{"formula": "InRa2Sb2F", "sg": "P4_2/mcm", "xc": "DFT (r2SCAN)", "calculated minimum direct band gap [eV]": 1.30, "calculated E_g^SOC [eV]": 0.97}
{"formula": "Na7Ba4CaMg4SiO32P7", "sg": "P1", "xc": "DFT (r2SCAN)", "net magnetic moment μ [Bohr magnetons per atom]": 0.00}
{"formula": "AlPd2O6(1 3 0) slab", "sg": "Pbcn", "xc": "DFT (r2SCAN)", "work function [eV]": 6.98}
{"formula": "ordered In0.5Al0.5N", "sg": "I-42d", "xc": "a fit to the RPA's screening (on r2SCAN's bands)", "screening wavenumber [Å⁻¹]": 1.37}
{"formula": "Re5WNb2N12", "sg": "Cm", "xc": "DFT (r2SCAN)", "average volume per atom [Å^3/atom]": 11.0}
{"formula": "Ga3Sb2P", "sg": "Cc", "xc": "r2SCAN+rVV10", "formation energy per atom [eV/atom]": -0.28}
{"formula": "Cs11La13N2S23", "sg": "Pm", "xc": "DFT (r2SCAN)", "shear modulus of elasticity [GPa]": 22, "modulus of elasticity in tension [GPa]": 55}
{"formula": "InMg11Se8S4", "sg": "P1", "xc": "HSEsol", "average volume per atom [Å^3/atom]": 25.0}
{"formula": "Na4RuIr3Si4", "sg": "P-42m", "case": "(001) surface, slab: large", "xc": "DFT (r2SCAN)", "H adsorption energy (r2SCAN) [eV]": -0.59, "ΔE_ads(CO) at the r²SCAN level [eV]": -0.52, "ΔE(H*) − ΔE(CO*) computed with r2SCAN [eV]": -0.08}
{"formula": "ordered GeSe0.5S0.5", "sg": "Pmn2_1", "xc": "r2SCAN+rVV10", "D_calc [g/cc]": 4.75, "ΔE vs. competing phases [meV atom⁻¹]": 31, "cohesive energy (E_coh) [eV/atom]": 3.72}
{"formula": "NiPaAs", "sg": "P-6m2", "xc": "DFT (r2SCAN)", "shear modulus of elasticity [GPa]": 67, "modulus of elasticity in tension [GPa]": 176}
{"formula": "Re2P(1 0 1) slab", "sg": "Pnma", "xc": "DFT (r2SCAN)", "surface formation energy [J m-2]": 2.10}
{"formula": "ordered K0.25Na0.75BeSb", "sg": "P-3m1", "xc": "DFT (r2SCAN)", "D_calc [g/cc]": 3.62, "ΔE vs. competing phases [meV atom⁻¹]": 8, "cohesive energy (E_coh) [eV/atom]": 2.77}
{"formula": "InLiN", "sg": "P6_3/mmc", "xc": "DFT (r2SCAN)", "formation energy per atom [eV/atom]": -0.36}
{"formula": "La2CuAlO6", "sg": "R-3", "xc": "DFT (r2SCAN)", "formation energy per atom [eV/atom]": -2.89}
{"formula": "V7RuCu8O32", "sg": "Cmm2", "xc": "r2SCAN+U+rVV10", "remark": "the magnetic order is undecided", "net magnetic moment μ [Bohr magnetons per atom]": 0.06}
{"formula": "LaCaSi2(0 0 1) slab", "sg": "Pmmn", "xc": "DFT (r2SCAN)", "surface formation energy [J m-2]": 0.57}
{"formula": "Hf15NiO32(-3 1 1) slab", "sg": "P1", "case": "non-spin-polarized", "xc": "DFT (r2SCAN)", "surface formation energy [J m-2]": 1.32}
{"formula": "LaAcCu4", "sg": "C2/m", "xc": "DFT (r2SCAN)", "formation energy per atom [eV/atom]": -0.18}
{"formula": "strontium gallate", "sg": "Fd-3m", "xc": "DFT (r2SCAN)", "formation energy per atom [eV/atom]": -2.23}
{"formula": "FeSc2", "sg": "P-1", "xc": "DFT (r2SCAN)", "bulk modulus B [GPa]": 69}
{"formula": "AlN", "sg": "Pbam", "xc": "DFT (r2SCAN)", "formation energy per atom [eV/atom]": -1.60, "measured": "AlN (wurtzite, P63mc): formation enthalpy = -318.4 kJ/mol, or -1.65 eV/atom (300 K)"}
{"formula": "In8ZrRuB10O30", "sg": "P1", "xc": "hybrid DFT (HSE06)", "calculated E_g [eV]": 1.96}
{"formula": "Sc16Ge11Se", "sg": "P-4", "xc": "DFT (r2SCAN)", "D_calc [g/cc]": 4.73, "ΔE vs. competing phases [meV atom⁻¹]": 29, "cohesive energy (E_coh) [eV/atom]": 4.89, "DOS at E_F [per eV per atom]": 0.63}
{"formula": "ZrTaC2", "sg": "I41/amd", "xc": "DFT (r2SCAN)", "bulk modulus B [GPa]": 284}
{"formula": "Ti15AlO32", "sg": "Cm", "xc": "r2SCAN+U", "D_calc [g/cc]": 3.82, "ΔE vs. competing phases [meV atom⁻¹]": 29}
{"formula": "Li3InSb2", "sg": "I-42d", "xc": "r2SCAN+rVV10", "D_calc [g/cc]": 4.37, "ΔE vs. competing phases [meV atom⁻¹]": -16, "cohesive energy (E_coh) [eV/atom]": 2.75}
{"formula": "BeZnSe2", "sg": "I-42d", "case": "P substitutional on Se (PSe)", "xc": "the study of a defect in DD-RSH-CAM (with r2SCAN's lattice and size correction)", "DD-RSH-CAM donor transition level below the conduction band minimum [eV]": 3.19, "acceptor charge transition level (CTL) of the defect above E_V in DD-RSH-CAM [eV]": 1.01, "DD-RSH-CAM energy separation between the deepest defect level and the nearer of the VBM and CBM [eV]": 1.01}
{"formula": "Sr19SiO20", "sg": "P2_1", "xc": "DFT (r2SCAN)", "bulk modulus B [GPa]": 82}
{"formula": "In2GaO5H", "sg": "Pmn2_1", "xc": "DFT (r2SCAN)", "D_calc [g/cc]": 6.21, "ΔE vs. competing phases [meV atom⁻¹]": 35, "cohesive energy (E_coh) [eV/atom]": 4.45}
{"formula": "TcAs2", "sg": "Im-3m", "xc": "r2SCAN+rVV10", "D_calc [g/cc]": 8.40, "ΔE vs. competing phases [meV atom⁻¹]": 108, "cohesive energy (E_coh) [eV/atom]": 4.44, "DOS at E_F [per eV per atom]": 0.46}
{"formula": "Tl2Zr2Sc2C3(0001) slab", "sg": "P-3m1", "xc": "DFT (r2SCAN)", "remark": "on the Sc side of (0001), next to Sc", "E_TS for H2 dissociation in r2SCAN [eV]": -0.07, "E_ads(dissociated H2, adjacent fragments, r2SCAN) [eV]": -2.57}